DFT results

Within r2SCAN meta-GGA, Li_i in amorphous Si4O5N2 (q = 0, cell-to-cell mean) (remark: a learned potential made the glass; charge or spin leaves the guest in some cells) is found to have an atoms-in-molecules charge of Li in the pre-migration state of 0.92 e, a N↑ − N↓ in the initial state of migration of 1 μB, a nearest-neighbour distance of Li in the initial state of migration of 1.96 angstrom and an elastic strain energy of the glass network at the start of migration of 2.85 eV.